PBEsol on HSE06 geometries predicts that a pair made of an interstitial H atom and a substitutional P impurity at the Si site in tetragonal HfSiO$_{4}$ (hafnium orthosilicate) (space group I4$_{1}$/amd) (charge -1, spin 1/2, about C1 symmetry, nucleus: O with 1 P at 1.70 Å and 2 Hf at 2.10 to 2.11 Å, 1.7 Å from the atom with the most spin) (remark: this charge is never the stable one) has a ¹⁷O A$_{iso}$ of -24.4 MHz, a uniaxial hyperfine constant b of the oxygen-17 nucleus (A∥ = a + 2b) of -9.15 MHz, an e²qQ/h for ¹⁷O of -3.41 MHz and a spin density integrated over the atom's Voronoi cell of 0.066 electrons.
r2SCAN+rVV10 gives vacancy-compensated La-doped Pca2₁ HfO$_{2}$, La on 6.25% of cation sites and vacancies on 1.56% of O sites (ε$_{xx}$ = ε$_{yy}$ = -3% referred to the polar phase's (001) plane, this phase's own lowest-energy orientation, one SQS realization, Hf$_{30}$La$_{2}$O$_{63}$) (remark: not checked against measurements) an energy above the polar Pca2_1 film of -58.6 meV per formula unit.
DFT-r2SCAN gives an In atom (bonded to 7 O at 2.12 to 2.52 Å) in amorphous oxide of In and Ga in the atomic ratio 2:1 (undefected host, quenched structure no. 4) (remark: such values missed their lab check, which had only other elements; a learned potential made the glass) a C_Q (e²qQ/h) of ¹¹⁵In of 284 MHz and an electric field gradient asymmetry parameter of 0.43.
PBEsol on rescaled r2SCAN geometries gives a freestanding nanowire (growth direction [001], diameter 1.54 nm) of orthorhombic HfSi$_{2}$ (hafnium disilicide) (space group Cmcm) (42-atom Hf$_{14}$Si$_{28}$ repeat unit) (remark: not checked against measurements; partly reconstructed from the ideal cut) an E − E$_{bulk}$ per atom at 0 K of 0.534 eV atom⁻¹ and an excess energy normalized by the nominal surface area at 0 K of 2.06 J/m².
G0W0@ωB97X-D3(BJ)//ωB97X-D3(BJ) predicts that gaseous InCl2Br (name: bromodichloroindium) has an E$_{B}$ of occupied level 1 (numbered from the HOMO, degenerate levels grouped) of 11.4 eV.
DFT-r2SCAN predicts that an O atom (bonded to 1 In, 1 Ga and 1 Zn; 2.85 Å from the defect) at an O vacancy (charge 0; the missing O was bonded to 2 Ga and 1 Zn; nearest metals Ga at 1.5 Å, Zn at 1.8 Å, In at 2.5 Å, Ga at 3.0 Å and Zn at 3.2 Å) in amorphous In-Ga-Zn oxide (In:Ga:Zn = 2:3:1) (remark: not checked against measurements; a learned potential made the glass; with the core hole its sign may differ) has an initial-state ΔBE(O 1s) vs. the O mean in the defect-free film of -0.39 eV and an initial-state ΔBE(O 1s) vs. the same atom without the defect of -0.29 eV.
r2SCAN on HSE06 geometries predicts that a substitutional Pd impurity at the Si site in beta-trisilicon tetranitride (space group P6$_{3}$/m) (charge -3, spin 1/2, about C1 symmetry, nucleus: N with 3 Si at 1.72 to 1.77 Å, 4.73 Å from the atom with the most spin) has a ¹⁴N NQCC of -2.27 MHz and a spin density integrated over the atom's Voronoi cell of 0.013 electrons.
DFT-PBEsol predicts that hexagonal wurtzite ZnO having Li on 4.17% of its cation sites and compensating vacancies on 2.08% of its O sites (zero stress, one Zn$_{46}$Li$_{2}$O$_{47}$ SQS supercell, coherent switching path through the planar layered-hexagonal structure) (remark: not checked against measurements) has a ferroelectric switching energy barrier of 101.8 meV per formula unit, an energy of the polarization-reversed state with respect to the starting state, for a fixed dopant arrangement of 0.2 meV per formula unit and a c-axis spontaneous polarization, half the polarization change on switching of 82.7 μC cm⁻².
BEEF-vdW on rev-vdW-DF2 geometries predicts that an ordered monolayer of the amine C8H19N (R-NH2 → RNH2*, R = octyl) on clean Al(111) (coverage 4.15 molecules nm⁻², 2 per surface cell) (remark: this kind of calculation missed its lab check; such changes were mostly too negative; a thicker slab binds a little more weakly; its size may be too small, as electrons may leak into the layer) has a coating-induced work function change of -2.40 eV.
harmonic transition-state theory on rev-vdW-DF2 gives the reaction of adsorbed ZrI4 with adsorbed AlCl3 to adsorbed AlCl3I and adsorbed ZrI3 on Al-terminated D0₂₃-ZrAl3(110) (remark: this method missed its lab check on barriers) a log10 of the forward rate constant in s⁻¹ at 200 °C, per site at unit coverages of -7.6, a log10 of the forward rate constant in s⁻¹ at 300 °C, per site at unit coverages of -4.2, a log10 of the forward rate constant in s⁻¹ at 400 °C, per site at unit coverages of -1.7 and a log10 of the reverse rate coefficient in s⁻¹ per surface site at 300 °C, for unit coverages of the reacting species of 6.0.
DFT-r2SCAN predicts that Si on C's site at the threading edge (a-type) dislocation in SiC (space group P63mc) (4H polytype, Burgers vector 1/3⟨11-20⟩, line along [0001], glide plane (1-100), lowest core structure found, one defect per 10.1 Å of line) has a d$_{NN}$(Si), bulk, q = 0 of 2.15 Å, a Löwdin charge of Si in the bulk, charge state 0 of -0.21 e and a bulk defect relaxation volume (q = 0) of 15.7 Å^3.
harmonic transition-state theory on rev-vdW-DF2 predicts that the NH$_{3}$* + F* → NH$_{2}$* + HF* reaction on the tetragonal polymorph of MoSi$_{2}$, (110) surface, Mo/Si-terminated (remark: this method missed its lab check on barriers) has a log10 of the forward rate constant in s⁻¹ at 200 °C, per site at unit coverages of -0.7, a log10 of the forward rate constant in s⁻¹ at 300 °C, per site at unit coverages of 1.5, a log10 of the forward rate constant in s⁻¹ at 400 °C, per site at unit coverages of 3.0 and a log10 of the reverse rate coefficient in s⁻¹ per surface site at 300 °C, for unit coverages of the reacting species of 10.2.
G0W0@ωB97X-D3(BJ)//ωB97X-D3(BJ) predicts that gaseous Rh(PMe3) (name: (trimethylphosphine)rhodium) (remark: not checked against measurements) has an E$_{B}$ of occupied level 1 (numbered from the HOMO, degenerate levels grouped) of 6.0 eV, an E$_{B}$ of occupied level 2 (numbered from the HOMO, degenerate levels grouped) of 6.6 eV, an E$_{B}$ of occupied level 3 (numbered from the HOMO, degenerate levels grouped) of 7.2 eV, an E$_{B}$ of occupied level 4 (numbered from the HOMO, degenerate levels grouped) of 7.7 eV, an E$_{B}$ of occupied level 5 (numbered from the HOMO, degenerate levels grouped) of 8.3 eV and an E$_{B}$ of occupied level 6 (numbered from the HOMO, degenerate levels grouped) of 10.3 eV.
DFT-r2SCAN gives a Ga atom (bonded to 4 O at 1.83 to 1.92 Å) (the higher in coupling of 2 such) in amorphous oxide of In and Ga in the atomic ratio 1:1 (undefected host, quenched structure no. 7) (remark: such values missed their lab check; a learned potential made the glass; the sign means little, as η is near 1) a ⁷¹Ga quadrupole coupling C_Q (eQV_zz/h) of 16.8 MHz and an electric field gradient asymmetry parameter of 0.95.
LAK on r2SCAN geometries predicts that BP (F-43m) with O on 6.25% of the P sites (2.7×10²¹ cm⁻³) (periodic array of neutral dopants, at the undoped r2SCAN lattice, site symmetry 3m, no spin-orbit coupling) (remark: not checked against measurements) has a VBM energy of the doped crystal relative to the pristine VBM, after alignment at the host cores of -0.227 eV, a valence-band-edge spectral weight after doping of 75 %, a projection of the VBM state onto O of 3.5 %, an exchange splitting of the valence band maximum (minority minus majority spin) of 0.087 eV, a CBM shift upon doping, with host-core alignment of 0.042 eV and a Bloch character retained by the conduction band edge of 60 %.
r2SCAN on r2SCAN+rVV10 geometries predicts that a surface S atom (bonded to H and Zn, and to Hf of the adsorbate; accepting an H bond from S, donating an H bond to S; level with the adsorbate-free surface's top heavy atom) beside reacted HfCl4 (turned into Cl4H2HfS (with H2S from the slab, on S and Zn)) on zinc-blende ZnS(110) at 1 ML H$_{2}$S (one per top Zn), a third of it split into SH and H (adsorbed at an areal density of 0.82/nm²) (remark: the surface is metastable, as it has a lower form; other products may be lower) has a net Bader charge of the sulfur atom in the ground state of -0.58 e and a final-state partial charge on S from Bader analysis, including the charge of the core hole of -0.40 e.